mBEEF gives Hf2Co2Zn (space group Immm) a density of states within about 0.2 eV of the Fermi energy of 0.816 states/eV per atom. LDA predicts that NiCo(11-20) surface (space group P-6m2, No. 187) (3.7-Å-thick slab) has a density of states within about 0.2 eV of the Fermi energy of 1.824 states/eV per atom, a spin polarization near the Fermi level of -79.50 % and a maximum atom-resolved spin moment of 1.859 μ_B. LDA gives CoIr(11-20) surface (space group P-6m2, No. 187) (5.3-Å-thick slab) a density of states within about 0.2 eV of the Fermi energy of 1.582 states/eV per atom, a spin polarization near the Fermi level of -21.54 % and a maximum atom-resolved spin moment of 1.717 μ_B. HSE06 predicts that Cu8Ge (space group I4/mmm, No. 139) has a density of states within about 0.2 eV of the Fermi energy of 0.212 states/eV per atom. PBEsol gives a slab model of the (100) surface of CuAg8 (parent-cubic {731} orientation, with a thickness of about 9 Å) a density of states within about 0.2 eV of the Fermi energy of 0.271 states/eV per atom. BEEF-vdW predicts that Zn4Cu2Mg(0001) surface (space group R-3m, No. 166) (12.4-Å-thick slab) has a density of states within about 0.2 eV of the Fermi energy of 0.298 states/eV per atom. LDA gives a (010) film of IrGa2O6 (about 10 Å thick (on the ordered crystal's own axes)) a density of states within about 0.2 eV of the Fermi energy of 0.542 states/eV per atom. PBEsol gives the (010) surface of NbRh (space group P21/m) (9.1 Å film) a density of states within about 0.2 eV of the Fermi energy of 1.171 states/eV per atom. PBEsol predicts that a slab model of the (101) surface of Co2BaSi2 (~11 Å thick, indexed on the ordered crystal's axes) has a density of states within about 0.2 eV of the Fermi energy of 0.518 states/eV per atom. optPBE-vdW gives a (110) film of RuPtNi2Al2 (about 8 Å thick) a density of states within about 0.2 eV of the Fermi energy of 0.756 states/eV per atom. r²SCAN+SOC predicts that Nb2Ti2C3N (space group R-3m, No. 166) has a density of states within about 0.2 eV of the Fermi energy of 0.328 states/eV per atom. rev-vdW-DF2 predicts that Cr2WTa (space group Fm-3m, No. 225) has a density of states within about 0.2 eV of the Fermi energy of 0.623 states/eV per atom and a mean Fermi speed of 4.912 10⁵ m/s. PBEsol+SOC predicts that MnScGe(001) surface (space group P4/nmm, No. 129) (6.7-Å-thick slab) has a density of states within about 0.2 eV of the Fermi energy of 0.329 states/eV per atom, a maximum atom-resolved spin moment of 1.989 μ_B and a largest magnitude of the atomic orbital moment μL of 0.016 μ_B. LDA predicts that Bi2LaSb2(010) surface (space group Cmcm, No. 63) (13.7-Å-thick slab) has a density of states within about 0.2 eV of the Fermi energy of 0.691 states/eV per atom. r²SCAN gives CuRh5(110) surface (space group P4/mmm, No. 123) (7.6-Å-thick slab) a density of states within about 0.2 eV of the Fermi energy of 1.722 states/eV per atom. PBEsol gives the (11-20) surface of La2ZnVO6 (space group R-3) (11.1 Å film) a density of states within about 0.2 eV of the Fermi energy of 0.405 states/eV per atom and a spin polarization near the Fermi level of 99.99 %. PBEsol predicts that the (101) surface of Cr8Rh (space group I4/mmm) (8.1 Å film) has a density of states within about 0.2 eV of the Fermi energy of 1.159 states/eV per atom. r²SCAN gives InZr4C2S (space group P-6m2, No. 187) a density of states within about 0.2 eV of the Fermi energy of 0.223 states/eV per atom. r²SCAN+SOC predicts that Pt3Ba(10-10) surface (space group R-3m, No. 166) (7.9-Å-thick slab) (remark: doubtful) has a density of states within about 0.2 eV of the Fermi energy of 0.778 states/eV per atom. r²SCAN predicts that Pd2Co(001) surface (space group Immm, No. 71) (12.1-Å-thick slab) has a density of states within about 0.2 eV of the Fermi energy of 0.621 states/eV per atom, a spin polarization near the Fermi level of -59.20 % and a maximum atom-resolved spin moment of 2.285 μ_B. r²SCAN gives Ga3La3Ge(010) surface (space group Imm2, No. 44) (4.4-Å-thick slab) a density of states within about 0.2 eV of the Fermi energy of 0.644 states/eV per atom. PBEsol predicts that RuV2 (space group P-3m1, No. 164) has a density of states within about 0.2 eV of the Fermi energy of 0.575 states/eV per atom, an arithmetic mean of the Voigt and Reuss shear moduli of 115.7 GPa, a Young's modulus (Voigt–Reuss–Hill average) of 302.0 GPa, an elastic stiffness constant C11 of 403.5 GPa, an elastic stiffness constant C12 of 176.5 GPa and an elastic stiffness constant C13 of 194.0 GPa. PBEsol predicts that Co4HfAs2(100) surface (space group P42/mnm, No. 136) (7.0-Å-thick slab) has a density of states within about 0.2 eV of the Fermi energy of 1.197 states/eV per atom, a spin polarization near the Fermi level of -36.10 % and a maximum atom-resolved spin moment of 1.659 μ_B. r²SCAN+rVV10 gives CoNi2Cu (space group R-3m) a density of states within about 0.2 eV of the Fermi energy of 0.842 states/eV per atom, a mean Fermi speed of 3.979 10⁵ m/s, a spin polarization near the Fermi level of -65.85 % and a maximum atom-resolved spin moment of 1.974 μ_B. HISS gives Ag3Au2Pd2(100) surface (space group C2/m, No. 12) (8.8-Å-thick slab) a density of states within about 0.2 eV of the Fermi energy of 0.158 states/eV per atom. r²SCAN predicts that a slab model of the (100) surface of AgKF5 (roughly 13 angstroms thick, using the ordered phase's crystallographic axes, outermost fluorine atoms replaced by bromine) has a density of states within about 0.2 eV of the Fermi energy of 0.332 states/eV per atom. HSE06 gives a slab model of the (110) surface of Mn3Ta2Hf (≈9 Å thick, Mn → Re substitution at the outermost Mn sites) a density of states within about 0.2 eV of the Fermi energy of 0.515 states/eV per atom. HSE06+D3(BJ) predicts that a two-dimensional crystal of Ni2Se3S (space group C2/m, No. 12) (2-layer-thick film) has a density of states within about 0.2 eV of the Fermi energy of 0.367 states/eV per atom. PBEsol gives the (101) surface of Sc3Cu2Al (space group P4/mmm) (12.3 Å film) a density of states within about 0.2 eV of the Fermi energy of 0.892 states/eV per atom. HSE06 predicts that the (10-10) surface of LaScPd2Ga2 (space group P-3m1) (15.4 Å film) has a density of states within about 0.2 eV of the Fermi energy of 0.555 states/eV per atom. r²SCAN+SOC predicts that Ag2Au2La (space group I4/mmm, No. 139) has a density of states within about 0.2 eV of the Fermi energy of 0.402 states/eV per atom. r²SCAN gives Zr3TaSi2 (space group Fmm2) a density of states within about 0.2 eV of the Fermi energy of 0.406 states/eV per atom.